a silicon dangling bond with three oxygen back bonds near the interface between SiO2 and Si(001) (model 4) (3.3 Å into the a-SiO2 from interface 1) was studied in HSE06 (remark: one site in one model; shallow levels aren't counted; its depth differs with its charge), where its stable charge with the Fermi level at the VBM of Si equals 1 e and its stable charge with the Fermi level at the CBM of Si equals 0.00 e.